First-principles data

With rev-vdW-DF2, we obtain for MoCp2 adsorbed on Mo/Si-terminated tetragonal MoSi2(110) a shortest adsorbate-to-substrate Mo–Si bond distance of 2.47 Å, a shortest adsorbate-surface Mo-Mo bond length of 3.07 Å, a shortest adsorbate-to-substrate C–Mo bond distance of 2.35 Å, a shortest adsorbate-to-substrate H–Mo bond distance of 1.92 Å, a r_max(Mo–C), adsorbate-internal bonds of 2.52 Å and a maximum C-C bond length within the adsorbate of 1.45 Å.